{"compound": "amorphous SiO2 with 4.1 OH per nm²", "system": "reaction O-H* + Ru(PhEt)(Et-chd) → O-Ru(PhEt)(Et-chd·H)* (Ru(PhEt)(Et-chd) = (1-ethyl-1,4-cyclohexadiene)(ethylbenzene)ruthenium) at a full inhibitor layer of acetic acid (bound by AcOH + OH* → C2H3O2* + H2O; 3.4 per nm²), 1.45 nm² cell", "method": "rev-vdW-DF2//r2SCAN+rVV10", "remark": "not checked against measurements; a spectator ligand has slipped on or left its metal; an unconfirmed saddle; one patch of a glass that a learned potential made; the slab has a lower form", "ETS − E(separated reactants) [eV]": 2.09, "reaction barrier from the adsorbed state [eV]": 2.79, "increase in TS energy caused by the inhibitor, relative to the uninhibited surface, each at its best site [eV]": 2.73}